First-principles data

Calculations on cubic Ta3Ni2SiC (Fd-3m) with DFT-r2SCAN yield a D_calc of 12.93 g/cm3, an energy relative to the most stable decomposition products of 27 meV per atom, a cohesive energy per atom of 7.13 eV per atom and an electronic DOS g(E_F) of 0.44 per eV per atom.
Calculations on orthorhombic MnTiI5 (Ama2) with r2SCAN+U yield an enthalpy of formation of -0.87 eV per atom.
Calculations on hexagonal KNi2SbTe2 (P63/mmc) with DFT-r2SCAN yield a shear modulus G of 31 GPa and a Young's modulus E of 78 GPa.
Calculations on rhombohedral Mg9S8F2 (R-3m) with DFT-PBE yield an enthalpy of formation of -1.73 eV per atom.